Calculated properties

AM05 run on Pd4Mg3Al [P4/mmm], P4/mmm order with 50% unlike pairs (remark: doubtful: it includes the strain energy of another functional's geometry) finished: relative energy vs. Im-3m ordering = -5.833 meV/atom
r2SCAN-L run on V4MnMo3 [P4/mmm], P4/mmm order with 50% unlike pairs (remark: doubtful: it includes the strain energy of another functional's geometry) finished: relative energy vs. Im-3m ordering = -3.272 meV/atom